Simulation summary

1. GeSe2 (space group Fdd2), tungsten-on-germanium substitution (site 1 of 2), 1 in 12: B1WC calculated energy gap between occupied and unoccupied states 1.234 eV
2. SrTa2O6 (space group Pnma), As substituting for O (site 2 of 4), 1 in 24: hybrid DFT (HSE06) calculated energy gap between occupied and unoccupied states 1.581 eV, total spin magnetic moment of the cell 1 μB, maximum spin magnetic moment on a single atom 0.404 μB